DFT results

Within DFT (r2SCAN), Si<sub>3</sub>Se<sub>4</sub> [C2/m] (at the lattice parameters of Ge<sub>3</sub>Se<sub>4</sub>) is found to have a mean NN distance of 2.540 Å and an average distance from the Si site to its 6 nearest neighbors of 2.696 Å.
In<sub>2</sub>Al<sub>3</sub>P<sub>5</sub> [R3m] (+1.5% biaxial (10-10) strain at constant perpendicular cell length) was studied in DFT (r2SCAN), where its mean NN distance equals 2.433 Å, its minimum distance from P to its nearest neighbors equals 2.380 Å and its longest P–neighbour distance in the first coordination sphere equals 2.592 Å.